Ti-for-Sc substitution at the Al3Sc(111)‖w-AlN(000-1) (N-terminated) coincidence interface, one solute atom per 1.16 nm², matched at 4:13 surface cells, rotated by 13.9°, AlN strained by 3.2% and 3.2%
functional: RPBE
remark: the same calculation in r2SCAN missed its lab check; an idealized interface, with no sites tried inside the AlN; the conductor would break within itself first; the fracture surfaces are metastable
Rice-Wang change in the work of separation per solute atom (negative if embrittling) (solute on the Al3Sc fracture surface): -0.23 eV

free-standing 2H-MoSe2 monolayer with Pb at the Se site
functional: r2SCAN+rVV10
most stable charge with Fermi level in mid gap: 0.00 e

bond scission of adsorbed CH3CHCHCH2 that gives CH2CHCHCH2* and H* on rhodium (100)
functional: harmonic transition-state theory on r2SCAN+rVV10//rev-vdW-DF2
remark: the same calculation in rev-vdW-DF2 missed its lab check on barriers
log10 of the forward rate constant in s⁻¹ (200 °C): 10.7
log10 of the forward rate constant in s⁻¹ (300 °C): 10.9
log10 of the forward rate constant in s⁻¹ (400 °C): 11.1
log10 of the backward rate constant in s⁻¹ (300 °C, per site at unit coverages): 5.9

4H-SiC [P63mc], Ga on Si's site next to Ti on Si's site, 4H polytype, charge 0, spin 1/2, on the hexagonal site of Si and the quasi-cubic site of Si, about Cs symmetry, nucleus: Si with 4 C at 1.86 to 1.89 Å, 1.86 Å from the atom with the most spin, mean of 2 alike
functional: DD-PBE0 on HSE06 geometries
remark: probably depends on the cell's size; the isotropic part lacks core polarization
isotropic ²⁹Si hyperfine coupling a: 9.37 MHz
axial ²⁹Si hyperfine coupling b (A∥ = a + 2b): 0.16 MHz